Calculated properties

Crystal & Space group & Method & Result \\
\hline
CsRb$_{2}$TlCl$_{4}$ & P2/m & r²SCAN+rVV10 & rms displacement of Tl along the a axis at 298 K 0.192 Å; u$_{rms}$(Tl) along b at 298 K 0.196 Å; rms displacement of Tl along c at 298 K 0.199 Å; rms displacement of Cl along the a axis at 298 K 0.199 Å; u$_{rms}$(Cl) along b at 298 K 0.193 Å; rms displacement of Cl along c at 298 K 0.200 Å \\
CrNb2O6 & P42/mnm & r²SCAN+U & rms displacement of Cr along c at 298 K 0.054 Å; root mean square atomic displacement (Cr, ⊥ c, 298 K) 0.055 Å; rms displacement of Nb along c at 298 K 0.062 Å; root mean square atomic displacement (Nb, ⊥ c, 298 K) 0.068 Å; rms displacement of O along c at 298 K 0.069 Å; root mean square atomic displacement (O, ⊥ c, 298 K) 0.073 Å \\
Mo$_{5}$Ge$_{3}$ & I4/mcm & r²SCAN & rms displacement of Mo along c at 298 K 0.064 Å; root mean square atomic displacement (Mo, ⊥ c, 298 K) 0.061 Å; rms displacement of Ge along c at 298 K 0.071 Å; root mean square atomic displacement (Ge, ⊥ c, 298 K) 0.061 Å \\
RbTmS$_{2}$ & R$\bar{3}$m & r²SCAN+rVV10 & rms displacement of Rb along c at 298 K 0.106 Å; root mean square atomic displacement (Rb, ⊥ c, 298 K) 0.125 Å; rms displacement of Tm along c at 298 K 0.090 Å; root mean square atomic displacement (Tm, ⊥ c, 298 K) 0.080 Å; rms displacement of S along c at 298 K 0.090 Å; root mean square atomic displacement (S, ⊥ c, 298 K) 0.088 Å \\
MnInCrS4 & Imma & r²SCAN & rms displacement of Mn along the a axis at 298 K 0.095 Å; u$_{rms}$(Mn) along b at 298 K 0.097 Å; rms displacement of Mn along c at 298 K 0.093 Å; rms displacement of In along the a axis at 298 K 0.102 Å; u$_{rms}$(In) along b at 298 K 0.089 Å; rms displacement of In along c at 298 K 0.096 Å \\
Sr$_{3}$MnTi$_{2}$O$_{9}$ & P$\bar{3}$m1 & r²SCAN+U & rms displacement of Sr along c at 298 K 0.077 Å; root mean square atomic displacement (Sr, ⊥ c, 298 K) 0.077 Å; rms displacement of Mn along c at 298 K 0.050 Å; root mean square atomic displacement (Mn, ⊥ c, 298 K) 0.049 Å; rms displacement of Ti along c at 298 K 0.058 Å; root mean square atomic displacement (Ti, ⊥ c, 298 K) 0.058 Å \\
enargite-type Cu$_{3}$SbS$_{4}$ & - & r²SCAN & rms displacement of Cu along the a axis at 298 K 0.127 Å; u$_{rms}$(Cu) along b at 298 K 0.125 Å; rms displacement of Cu along c at 298 K 0.120 Å; rms displacement of Sb along the a axis at 298 K 0.094 Å; u$_{rms}$(Sb) along b at 298 K 0.093 Å; rms displacement of Sb along c at 298 K 0.086 Å \\
Sc$_{3}$IrO$_{6}$ & R$\bar{3}$ & r²SCAN & rms displacement of Sc along c at 298 K 0.068 Å; root mean square atomic displacement (Sc, ⊥ c, 298 K) 0.065 Å; rms displacement of Ir along c at 298 K 0.057 Å; root mean square atomic displacement (Ir, ⊥ c, 298 K) 0.054 Å; rms displacement of O along c at 298 K 0.078 Å; root mean square atomic displacement (O, ⊥ c, 298 K) 0.073 Å \\